First-principles data

CaIrP (space group I4₁md); r2SCAN meta-GGA; Ir 5d orbital occupancy per atom 8.3; barycentre of the filled part of the Ir 5d band referenced to the Fermi energy -3.06 eV; P 3p orbital occupancy per atom 3.9; barycentre of the filled part of the P 3p band referenced to the Fermi energy -4.49 eV
SbO(PO₄) (space group P2₁2₁2₁); r2SCAN meta-GGA; O 2p orbital occupancy per atom 5.0; band center ε_2p − E_VBM of occupied O states -2.83 eV
La₄YBi₅ (space group I4/m); r2SCAN+rVV10; CIELAB lightness L* 69; CIE a* 0.00; b* coordinate in CIELAB colour space -1; metric chroma C*_ab 1
TeS (space group P2₁2₁2₁); r2SCAN+rVV10; energy separation between the two highest valence bands 0.00 eV
Zr₆Nb₂O₁₇ (space group C2); r2SCAN meta-GGA; conduction-band density-of-states effective mass 7.1 m_0; effective density of states at the conduction band edge at 300 K 4.8e+20 cm^-3; CB1–CB2 separation 0.00 eV; m_h* 3.2 m_0; m*_DOS,h 3.1 m_0; effective density of states for holes at T = 300 K 1.4e+20 cm^-3
magnesium tetraboride (space group Pnma); r2SCAN meta-GGA; EFG tensor eigenvalue V_zz for Mg -1.87 ×10²¹ V/m²; EFG asymmetry parameter η at the Mg site 0.28; magnitude of the Mg quadrupole coupling constant 8.99 MHz; Mg NQR frequency ν_NQR (highest line) 2.66 MHz
ZrTiAgAu (space group P4mm); r2SCAN meta-GGA; absolute value of the spin moment μ_S at the Ti site (SOC included) 0.87 μ_B
Zr₂N₂Se (space group P3̄m1); r2SCAN meta-GGA; bulk modulus divided by modulus of rigidity 1.90; longitudinal elastic wave velocity (v_l) 6.57 km s⁻¹; transverse speed of sound 3.65 km s⁻¹; average sound speed v_avg 4.07 km s⁻¹; T_D 487 K; κ_ph,min 1.2 W/m·K
YCu₃Pd₄O₁₂ (space group Im3̄); r2SCAN+U; site-resolved magnetic moment (Cu) 0.64 μ_B; site-resolved magnetic moment (Pd) 0.08 μ_B; site-resolved magnetic moment (O) 0.08 μ_B
C₃H₁₂Ga₂N₂Se₇ (space group P2₁); HSE06 hybrid DFT; calculated minimum vertical gap between the valence and conduction bands 2.55 eV; calculated band gap with SOC 2.54 eV
MnFeIrAl (space group F4̄3m); r2SCAN meta-GGA; DOS at E_F with SOC 0.45 per eV per atom; cohesive energy E_c including the spin-orbit interaction 4.90 eV atom⁻¹
MgScVO4 (space group C2/m); r2SCAN+U shifted to the HSE06 gap; n_∞ 1.96; clamped-ion dielectric permittivity ε(∞) 3.83; optical constant n at 589 nm 2.02; Δn(λ → ∞) 0.100; Δn(589 nm) 0.176; Abbe number (ν_d) 14
Nb₃Al₂C (space group P4₁32); r2SCAN meta-GGA; rigidity modulus 124 GPa; Young's modulus of elasticity 307 GPa; Poisson's ratio 0.24; density 6.41 g/cc; bulk modulus 199 GPa; universal elastic anisotropy (A_U) 0.05
ScMgRh (space group Pnma); r2SCAN meta-GGA; EFG tensor eigenvalue V_zz for Sc 1.58 ×10²¹ V/m²; EFG asymmetry parameter η at the Sc site 0.09; magnitude of the Sc quadrupole coupling constant 8.39 MHz; Sc NQR frequency ν_NQR (highest line) 1.80 MHz; EFG tensor eigenvalue V_zz for Mg -0.94 ×10²¹ V/m²; EFG asymmetry parameter η at the Mg site 0.15
Tl₂Fe₂Br₇ (space group Cm); r2SCAN+U+rVV10; average net Bader charge per Tl atom 0.73 e; average net Bader charge per Fe atom 1.28 e; average net Bader charge per Br atom -0.57 e
Mg₄IrPd₃ (space group P4/mmm); r2SCAN meta-GGA; rigidity modulus 52.4 GPa; Young's modulus of elasticity 137 GPa; Poisson's ratio 0.30; density 8.24 g/cc; bulk modulus 117 GPa; universal elastic anisotropy (A_U) 0.95
C₁₆H₂₈Cl₂Pt (space group P1̄); r2SCAN+rVV10; energy separation between the two highest valence bands 0.32 eV
K2Au(IO3)5 (space group Cmc21); r2SCAN + SOC; valence-band spin splitting 13 meV; valence-band spin-splitting coefficient α 0.09 eV Å; conduction band spin-splitting energy 34 meV; spin-splitting coefficient α_CB 0.20 eV Å
Sr₂Ir₃CuSb₄ (space group P4̄m2); r2SCAN meta-GGA; density 9.69 g/cc
KCaCo₂Cl₈ (space group P1̄); r2SCAN+U+rVV10; enthalpy of formation -1.5 eV atom⁻¹
K₃Cu₂O₄ (space group Cmcm); r2SCAN meta-GGA; effective mass of holes in the c direction 4.7 m_0
Ba₄TeI₄ (space group C2/m); r2SCAN+rVV10; CIELAB lightness L* 23; CIE a* 0.00; b* coordinate in CIELAB colour space -15; metric chroma C*_ab 15
La₃AlGe₂ (space group Pnma); r2SCAN meta-GGA; average net Bader charge per La atom 1.20 e; average net Bader charge per Al atom 0.49 e; average net Bader charge per Ge atom -2.05 e
Cu₈AuZn₄ (space group Pmm2); r2SCAN meta-GGA; Cu 3d orbital occupancy per atom 9.8; barycentre of the filled part of the Cu 3d band referenced to the Fermi energy -3.10 eV; Au 5d orbital occupancy per atom 9.7; barycentre of the filled part of the Au 5d band referenced to the Fermi energy -4.77 eV; Zn 3d orbital occupancy per atom 10; barycentre of the filled part of the Zn 3d band referenced to the Fermi energy -7.67 eV
HgPu(PO₄)₂ (space group C2/m); r2SCAN meta-GGA; calculated band gap 1.2 eV
Na₂MnI₂Br₂ (space group Cmmm); HSE06 hybrid DFT; calculated minimum vertical gap between the valence and conduction bands 3.71 eV; calculated band gap with SOC 3.65 eV
CH₂N₄ (space group P1); r2SCAN+rVV10; m_e* at 18° from [111] 1.3 m_0; m_e* at 4° from [11̄1] 2.1 m_0; electron mass 22° off the a-axis 4.8 m_0
LiSrInO₃ (space group P2₁/m); r2SCAN meta-GGA; energy separation between the two highest valence bands 0.01 eV
C₈H₇F₃O (space group P2₁2₁2₁); r2SCAN meta-GGA; r2SCAN E_g w/o SOC 4.42 eV
Pd₄Cu₃Sn (space group P4/mmm); r2SCAN meta-GGA; orbital-resolved DOS at E_F for Pd 4d (eV⁻¹ per Pd atom) 0.20; orbital-resolved DOS at E_F for Cu 3d (eV⁻¹ per Cu atom) 0.11; orbital-resolved DOS at E_F for Sn 5s (eV⁻¹ per Sn atom) 0.062; orbital-resolved DOS at E_F for Sn 5p (eV⁻¹ per Sn atom) 0.42
C₁₇H₁₈N₂S₂ (space group P1̄); r2SCAN+rVV10; average electron effective mass 4.60 m_0
Zr5In3Ga (space group P63/mcm); r2SCAN meta-GGA; average Bader volume of Zr 17.8 Å³; average Bader volume of In 28.4 Å³; average Bader volume of Ga 21.4 Å³